Compound  Symmetry  System  Functional  Remark  Result
β-Si3N4  P63/m  Ir on Si's site, charge -1, spin 1, about Cs symmetry, nucleus: Ir with 5 N at 1.94 to 2.51 Å, part of the defect and with the most spin  HSE06 hybrid DFT  transition-metal guests' couplings missed their lab check; the ground state is unsure; the orbital term is left out, and may be large; the isotropic part lacks core polarization; in a test radical the isotropic part was over 25% off the all-electron value  anisotropic ¹⁹³Ir hyperfine constant b (A∥ = a + 2b) -22.5 MHz
amorphous form of Ga2O3  -  Ga atom (bonded to 4 O; 2.63 Å from the defect) at interstitial H (charge +1; as a hydroxyl; nearest metals Ga at 2.4 Å, Ga at 2.5 Å, Ga at 2.5 Å, Ga at 2.6 Å and Ga at 3.0 Å)  r2SCAN meta-GGA  not checked against measurements; a learned potential made the glass; without the cell's charged background, about 0.2 eV higher per unit of positive charge; with the core hole its sign may differ  ΔEB(Ga 1s, initial state) with respect to the pristine-film Ga average 0.06 eV; ΔEB(Ga 1s, initial state) with respect to the same site in the defect-free cell -0.02 eV
gaseous AgC10H17N2 in the saturated vapor over solid Ag4(C10H17N2)4 (C10H17N2 has SMILES CC1(C)CC2CC(C)(C)[N-]C2=N1)  -  molecular crystal, space group Fddd, 2 formula units per primitive cell, an ordered model of a disordered crystal  r2SCAN-D4//rev-vdW-DF2  the same calculation in rev-vdW-DF2 missed its lab check on differences between like compounds; melting and decomposition are ignored; this method overstates metal-organics' vapor pressures, on average over tenfold  mol. frac. at temp. where VP is 1 Torr 8.7e-15
cubic Mo3Si  Pm-3n  Zn impurity, rich limits from the elemental reference phases or the onset of spontaneous vacancy formation, neglecting secondary compound phases  optB86b-vdW on r2SCAN geometries  the same calculation in r2SCAN missed its lab check; this route is in doubt  Q (V_Mo mechanism, equilibrium, Mo-rich, from the most stable site) 5.91 eV; activation energy for Mo-vacancy-mediated diffusion at equilibrium under Si-rich conditions, referenced to the most stable site 3.87 eV
bulk AlAs (F-43m) in which 3.12% of the arsenic sites are occupied by selenium (impurity density 6.8×10²⁰ cm⁻³)  -  periodically doped with neutral impurities, r2SCAN cell parameters from before doping  r2SCAN meta-GGA  the same calculation in HSE06 missed its lab check  SOC-induced change in the optical effective mass (undoped host, rigid-band approximation, same electron concentration) 0.0 %
hydroxylated m-HfO2(-111) surface bearing 2.3 terminal and 2.3 bridging OH plus 2.3 H2O per nm²  -  reaction O-H* + SiH(NMe2)3 → O-SiH(NMe2)2* + HNMe2 (first ligand exchange), 1.31 nm² surface cell  ωB97M-V//r2SCAN+rVV10  not checked against measurements  reactant adsorption energy (negative if bound) -0.91 eV; energy of reaction between isolated reactants and isolated products -1.03 eV; reaction energy at the most stable site found, from separated reactants to separated products -1.50 eV; reaction energy excluding product desorption (separated reactants to adsorbed products) -1.62 eV; energy cost of desorbing the gaseous product from the surface 0.60 eV
Cl-covered Ge(001)-2×1  -  reaction P(SiH3)3(g) + Cl* → P(SiH3)2* + SiH3Cl(g) (exchange with a surface group; the two bonds swap partners) at a surface Ge atom, 2.56 nm² cell  transition-state theory on ωB97M-V//r2SCAN+rVV10 with a CCSD(T) cluster correction  not checked against measurements  base-10 logarithm of the per-site rate (s⁻¹, per free site) of barrier crossing from the gas at 1 Torr and 300 °C -3.0; base-10 logarithm of the per-site rate (s⁻¹, per free site) of barrier crossing from the gas at 1 Torr and 400 °C -2.8; base-10 logarithm of the per-site rate (s⁻¹, per free site) of barrier crossing from the gas at 1 Torr and 500 °C -2.6; common logarithm of the rate constant in s⁻¹ for the adsorbed reactant to cross the barrier at 300 °C 5.8; common logarithm of the rate constant in s⁻¹ for the adsorbed reactant to cross the barrier at 400 °C 6.6; common logarithm of the rate constant in s⁻¹ for the adsorbed reactant to cross the barrier at 500 °C 7.1
zincblende GaAs  F-43m  interstitial Mo, N↑ − N↓ equivalent to 1 μB at q = +1 and 0 μB at q = 0  HSE06 hybrid DFT  such values missed their lab check  FWHM at 0 K of the luminescence from electron capture by a centre of charge +1 0.11 eV; FWHM at 0 K of the luminescence from hole capture by a centre of charge 0 0.12 eV